DFT results

La3Co4Ga4 in I-43m; r2SCAN; bare plasma frequency ωpl: 1.33 eV; vF,rms: 1.51 ×10⁵ m/s; resistivity–mean free path product (ρλ): 45.3 ×10⁻¹⁶ Ω m²
LaTiO2N in I212121; r2SCAN; hole mass along the b-axis: 0.51 m_e; hole eff. mass (a direction): 1.0 m_e; hole eff. mass (c direction): 39 m_e
SrIrSn3 in I4mm; r2SCAN; reflectivity (450 nm): 50 %; reflectivity (550 nm): 51 %; reflectivity (633 nm): 53 %; reflectivity (650 nm): 54 %
ScMgCu4Sn2 in P4/mmm; r2SCAN (remark: metallic, and in good metals electrons carry most of the heat); B/G ratio: 2.71; compressional wave velocity: 4.55 km/s; shear-wave speed cs: 2.26 km/s; mean acoustic wave velocity: 2.54 km/s; TD: 300 K; lower limit of lattice thermal conductivity: 0.79 W m⁻¹ K⁻¹
NiVTe4 in C2/m; r2SCAN+rVV10; ρλ figure of merit along the worst transport axis: 54.1 ×10⁻¹⁶ Ω m²
ScMn3P2 in C2/m; r2SCAN; mean atomic volume: 13.7 A^3/atom
SnS in P-1; r2SCAN + SOC; VB spin splitting: 0.00 meV; valence-band spin-splitting constant: 0.00 eV Å; conduction-band spin splitting: 0.00 meV; linear spin-splitting coefficient of the conduction band: 0.00 eV Å
double perovskite Ca2NiWO6; r2SCAN+U; hydrostatic pressure coefficient of the energy gap: -10.4 meV/GPa; theoretical dE_g/d ln V: 1.68 eV; relative change in magnetic moment per unit volumetric strain, (dM/M)/(dV/V): 0.01; bulk modulus of elasticity: 161 GPa
Na5OI2Br in Immm; r2SCAN+rVV10; electron effective mass m*: 0.34 m_e
LaNiRhGa2 in P4/nmm; r2SCAN; DOS at EF: 0.47 per eV per atom
GdPt2In in P63/mmc; r2SCAN; magnetic moment on the gadolinium atom: 7.07 μB
PdPt5As in P4/mmm; r2SCAN; reflectivity (450 nm): 57 %; reflectivity (550 nm): 62 %; reflectivity (633 nm): 62 %; reflectivity (650 nm): 63 %